Simulation summary

Mg5Pd [P4/mmm], (101) surface, 12.4 Å film by r2SCAN+SOC (remark: doubtful: it includes the strain energy of another functional's geometry) -> surface energy 0.93 J/m2
Co5PtNi2 [Cm] by DFT (r2SCAN) -> mean distance from Co to its 12 nearest neighbours 2.521 Å
Ni2AuSn4 (11-20) [R-3m], 4.2 Å thick film by HSEsol -> calculated band gap 0.00 eV
Hf4ZrS10 [P-3m1], In-for-Hf substitution (In_Hf) (site 2 of 2), 1 of 12 replaced by DFT (LDA) (remark: doubtful: it includes the strain energy of another functional's geometry) -> substitution energy 4.62 eV
BeTlCl3 (110) [C2/m], 6.8 Å thick film by DFT (PBEsol) -> surface energy 0.11 J/m2
TiNi2Al [Fm-3m] by WC (remark: doubtful: it includes the strain energy of another functional's geometry) -> formation energy -0.63 eV/atom
MnFe5Ni6 [P4/mmm], Co-for-Ni substitution (Co_Ni) (site 1 of 3), doped with 8.33% cobalt by DFT (r2SCAN) -> density of states within about 0.4 eV of the Fermi level 0.672 states/eV per atom, spin polarisation near the Fermi level -58.73 %, net spin moment of the cell 45.59 μB, largest spin moment on one atom 3.668 μB
SnSi3CGe3 (010) [Amm2], 12.3 Å thick film by DFT (PBEsol) -> surface energy 0.55 J/m2
InGa2As2Sb [Imm2], (100) surface, 8.4 Å film by PBEsol+D3 (remark: doubtful: it includes the strain energy of another functional's geometry) -> surface energy 0.71 J/m2
Mo5Pt4 (110) [I4/mmm], 11.8 Å thick film by DFT (PBEsol) -> surface energy 2.53 J/m2
Al7P2As5 [Cm], neutral As vacancy (V_As) (site 4 of 5), simulation box of 42 atoms by DFT (LDA) -> calculated widest gap near the Fermi level 0.818 eV, calculated gap between filled and empty levels 0.000 eV
Ti2MoNi [P4/mmm], (110) surface, 6.6 Å film by DFT (PBEsol) -> work function 4.43 eV